Calculated properties

Crystal & Space group & System & Functional & Remark & Result \\
\hline
zinc monoxide & - & point defect S$_\text{O}$, neutral, 1e20 defects/cm³ & HSE06 (partly with r²SCAN force constants) + T-matrix and Boltzmann transport & the same calculation in r2SCAN missed its lab check & mean phonon-defect scattering rate from the mass change alone (1.5 THz) 0.045 ns⁻¹; mean phonon-defect scattering rate from the mass change alone (2 THz) 0.14 ns⁻¹; mean phonon-defect scattering rate from the mass change alone (3 THz) 1.2 ns⁻¹; mean phonon-defect scattering rate from the mass change alone (4 THz) 0.97 ns⁻¹ \\
beta-trisilicon tetranitride & P6$_3$/m, #176 & point defect P$_\text{Si}$, charge -1, P relaxed off the site, like an interstitial beside a vacancy, no free-carrier scattering, 1e20 defects/cm³ & PBEsol (partly with r²SCAN force constants) + T-matrix and Boltzmann transport & the same calculation in r2SCAN missed its lab check on dopants that give free carriers; this method makes the pure crystal's conductivity far too high & mean phonon-defect scattering rate from the mass change alone (2 THz) 0.0017 ns⁻¹; mean phonon-defect scattering rate from the mass change alone (3 THz) 0.011 ns⁻¹; mean phonon-defect scattering rate from the mass change alone (4 THz) 0.026 ns⁻¹; mean phonon-defect scattering rate from the mass change alone (6 THz) 0.21 ns⁻¹; mean phonon-defect scattering rate from the mass change alone (8 THz) 0.62 ns⁻¹; mean phonon-defect scattering rate from the mass change alone (12 THz) 0.85 ns⁻¹ \\
zinc-blende boron monophosphide & - & point defect As$_\text{B}$, neutral, 1e20 defects/cm³ & r²SCAN + T-matrix and Boltzmann transport & this method missed its lab check; rough, as its electronic state depends on the k-points & mean phonon-defect scattering rate from the mass change alone (1.5 THz) 0.16 ns⁻¹; mean phonon-defect scattering rate from the mass change alone (2 THz) 0.58 ns⁻¹; mean phonon-defect scattering rate from the mass change alone (3 THz) 4.3 ns⁻¹; mean phonon-defect scattering rate from the mass change alone (4 THz) 27 ns⁻¹; mean phonon-defect scattering rate from the mass change alone (6 THz) 250 ns⁻¹; mean phonon-defect scattering rate from the mass change alone (8 THz) 84 ns⁻¹ \\
gallium(III) antimonide & - & point defect Al$_\text{Ga}$, neutral, 1e20 defects/cm³ & r²SCAN + T-matrix and Boltzmann transport & this method missed its lab check & mean phonon-defect scattering rate from the mass change alone (0.5 THz) 0.0070 ns⁻¹; mean phonon-defect scattering rate from the mass change alone (1 THz) 0.14 ns⁻¹; mean phonon-defect scattering rate from the mass change alone (1.5 THz) 1.9 ns⁻¹; mean phonon-defect scattering rate from the mass change alone (2 THz) 9.3 ns⁻¹; mean phonon-defect scattering rate from the mass change alone (3 THz) 1.4 ns⁻¹ \\
gallium monoarsenide & - & point defect Au$_\text{Ga}$, charge -2, no free-carrier scattering, 1e20 defects/cm³ & HSE06 (partly with r²SCAN force constants) + T-matrix and Boltzmann transport & the same calculation in r2SCAN missed its lab check on dopants that give free carriers; from a small supercell, whose images affect the defect strongly & mean phonon-defect scattering rate from the mass change alone (0.5 THz) 0.038 ns⁻¹; mean phonon-defect scattering rate from the mass change alone (1 THz) 1.0 ns⁻¹; mean phonon-defect scattering rate from the mass change alone (1.5 THz) 20 ns⁻¹; mean phonon-defect scattering rate from the mass change alone (2 THz) 69 ns⁻¹; mean phonon-defect scattering rate from the mass change alone (3 THz) 25 ns⁻¹; mean phonon-defect scattering rate from the mass change alone (4 THz) 7.9 ns⁻¹ \\
cadmium(II) telluride & - & point defect Zn$_\text{Cd}$, neutral, 1e20 defects/cm³ & r²SCAN + T-matrix and Boltzmann transport & this method missed its lab check; a lower structure may have been missed; this charge state may not be the stable one & mean phonon-defect scattering rate from the mass change alone (0.5 THz) 0.034 ns⁻¹; mean phonon-defect scattering rate from the mass change alone (1 THz) 2.4 ns⁻¹; mean phonon-defect scattering rate from the mass change alone (1.5 THz) 13 ns⁻¹ \\
rutile tin(IV) oxide & - & point defect Au$_\text{Sn}$, charge +1, no free-carrier scattering, 1e20 defects/cm³ & r²SCAN + T-matrix and Boltzmann transport & this method missed its lab check on dopants that give free carriers & mean phonon-defect scattering rate from the mass change alone (1.5 THz) 0.46 ns⁻¹; mean phonon-defect scattering rate from the mass change alone (2 THz) 2.2 ns⁻¹; mean phonon-defect scattering rate from the mass change alone (3 THz) 30 ns⁻¹; mean phonon-defect scattering rate from the mass change alone (4 THz) 23 ns⁻¹; mean phonon-defect scattering rate from the mass change alone (6 THz) 17 ns⁻¹; mean phonon-defect scattering rate from the mass change alone (8 THz) 14 ns⁻¹ \\
indium monophosphide & - & point defect Ti$_\text{In}$, charge +1, no free-carrier scattering, 1e20 defects/cm³ & PBEsol (partly with r²SCAN force constants) + T-matrix and Boltzmann transport & the same calculation in r2SCAN missed its lab check on dopants that give free carriers & mean phonon-defect scattering rate from the mass change alone (0.5 THz) 0.020 ns⁻¹; mean phonon-defect scattering rate from the mass change alone (1 THz) 0.39 ns⁻¹; mean phonon-defect scattering rate from the mass change alone (1.5 THz) 3.4 ns⁻¹; mean phonon-defect scattering rate from the mass change alone (2 THz) 22 ns⁻¹; mean phonon-defect scattering rate from the mass change alone (3 THz) 30 ns⁻¹ \\
aluminium nitride & - & point defect Si$_\text{N}$, charge -1, no free-carrier scattering, 1e20 defects/cm³ & HSE06 (partly with r²SCAN force constants) + T-matrix and Boltzmann transport & the same calculation in r2SCAN missed its lab check on dopants that give free carriers; the change in the bonds probably reaches beyond the atoms calculated & mean phonon-defect scattering rate from the mass change alone (2 THz) 0.032 ns⁻¹; mean phonon-defect scattering rate from the mass change alone (3 THz) 0.17 ns⁻¹; mean phonon-defect scattering rate from the mass change alone (4 THz) 0.59 ns⁻¹; mean phonon-defect scattering rate from the mass change alone (6 THz) 4.4 ns⁻¹; mean phonon-defect scattering rate from the mass change alone (8 THz) 14 ns⁻¹; mean phonon-defect scattering rate from the mass change alone (12 THz) 8.4 ns⁻¹ \\
diamond (carbon) & - & point defect W$_\text{C}$, neutral, 2 unpaired electrons, 1e20 defects/cm³ & r²SCAN + T-matrix and Boltzmann transport & this method missed its lab check; leaves out scattering by the defect's spin or reorientation & mean phonon-defect scattering rate from the mass change alone (4 THz) 26 ns⁻¹; mean phonon-defect scattering rate from the mass change alone (6 THz) 1400 ns⁻¹; mean phonon-defect scattering rate from the mass change alone (8 THz) 240 ns⁻¹; mean phonon-defect scattering rate from the mass change alone (12 THz) 75 ns⁻¹; mean phonon-defect scattering rate from the mass change alone (16 THz) 54 ns⁻¹; mean phonon-defect scattering rate from the mass change alone (24 THz) 76 ns⁻¹ \\
cubic boron monoarsenide & - & point defect P$_\text{B}$, charge +1, 1 unpaired electron, no free-carrier scattering, 1e20 defects/cm³ & PBEsol (partly with r²SCAN force constants) + T-matrix and Boltzmann transport & the same calculation in r2SCAN missed its lab check on dopants that give free carriers; leaves out scattering by the defect's spin or reorientation; rough, as its electronic state depends on the k-points & mean phonon-defect scattering rate from the mass change alone (1.5 THz) 0.019 ns⁻¹; mean phonon-defect scattering rate from the mass change alone (2 THz) 0.064 ns⁻¹; mean phonon-defect scattering rate from the mass change alone (3 THz) 0.44 ns⁻¹; mean phonon-defect scattering rate from the mass change alone (4 THz) 2.7 ns⁻¹; mean phonon-defect scattering rate from the mass change alone (6 THz) 3.4 ns⁻¹; mean phonon-defect scattering rate from the mass change alone (8 THz) 0.86 ns⁻¹ \\
3C-carborundum & - & point defect Zn$_\text{Si}$, charge -2, no free-carrier scattering, 1e20 defects/cm³ & r²SCAN + T-matrix and Boltzmann transport & this method missed its lab check on dopants that give free carriers & mean phonon-defect scattering rate from the mass change alone (2 THz) 0.13 ns⁻¹; mean phonon-defect scattering rate from the mass change alone (3 THz) 0.81 ns⁻¹; mean phonon-defect scattering rate from the mass change alone (4 THz) 3.6 ns⁻¹; mean phonon-defect scattering rate from the mass change alone (6 THz) 56 ns⁻¹; mean phonon-defect scattering rate from the mass change alone (8 THz) 120 ns⁻¹; mean phonon-defect scattering rate from the mass change alone (12 THz) 47 ns⁻¹ \\
germanium & - & point defect Pt$_\text{Ge}$, neutral, 1e20 defects/cm³ & r²SCAN + T-matrix and Boltzmann transport & this method missed its lab check; rough, as its electronic state depends on the k-points & mean phonon-defect scattering rate from the mass change alone (0.5 THz) 0.033 ns⁻¹; mean phonon-defect scattering rate from the mass change alone (1 THz) 0.78 ns⁻¹; mean phonon-defect scattering rate from the mass change alone (1.5 THz) 11 ns⁻¹; mean phonon-defect scattering rate from the mass change alone (2 THz) 65 ns⁻¹; mean phonon-defect scattering rate from the mass change alone (3 THz) 23 ns⁻¹; mean phonon-defect scattering rate from the mass change alone (4 THz) 9.6 ns⁻¹ \\
zinc-blende GeSi & - & point defect Nb$_\text{Ge}$, ordered model, charge +1, Nb relaxed off the site, no free-carrier scattering, 1e20 defects/cm³ & PBEsol (partly with r²SCAN force constants) + T-matrix and Boltzmann transport & the same calculation in r2SCAN missed its lab check on dopants that give free carriers; from a small supercell, whose images affect the defect strongly; the real, disordered material conducts heat much less well & mean phonon-defect scattering rate from the mass change alone (0.5 THz) 0.00095 ns⁻¹; mean phonon-defect scattering rate from the mass change alone (1 THz) 0.018 ns⁻¹; mean phonon-defect scattering rate from the mass change alone (1.5 THz) 0.12 ns⁻¹; mean phonon-defect scattering rate from the mass change alone (2 THz) 0.86 ns⁻¹; mean phonon-defect scattering rate from the mass change alone (3 THz) 7.1 ns⁻¹; mean phonon-defect scattering rate from the mass change alone (4 THz) 5.3 ns⁻¹ \\
wurtzite BeO & P63mc & Zn on Be's site, neutral, 1e20 defects/cm³ & HSE06 (partly with r²SCAN force constants) + T-matrix and Boltzmann transport & the same calculation in r2SCAN missed its lab check & mean phonon-defect scattering rate from the mass change alone (3 THz) 3.0 ns⁻¹; mean phonon-defect scattering rate from the mass change alone (4 THz) 16 ns⁻¹; mean phonon-defect scattering rate from the mass change alone (6 THz) 340 ns⁻¹; mean phonon-defect scattering rate from the mass change alone (8 THz) 120 ns⁻¹; mean phonon-defect scattering rate from the mass change alone (12 THz) 52 ns⁻¹; mean phonon-defect scattering rate from the mass change alone (16 THz) 74 ns⁻¹ \\
monoclinic gallia & - & point defect C$_\text{O}$, threefold (two tetrahedral Ga neighbors) O site, neutral, C relaxed off the site, 1e20 defects/cm³ & PBEsol (partly with r²SCAN force constants) + T-matrix and Boltzmann transport & the same calculation in r2SCAN missed its lab check & mean phonon-defect scattering rate from the mass change alone (1.5 THz) 0.0013 ns⁻¹; mean phonon-defect scattering rate from the mass change alone (2 THz) 0.0049 ns⁻¹; mean phonon-defect scattering rate from the mass change alone (3 THz) 0.029 ns⁻¹; mean phonon-defect scattering rate from the mass change alone (4 THz) 0.082 ns⁻¹; mean phonon-defect scattering rate from the mass change alone (6 THz) 4.7 ns⁻¹ \\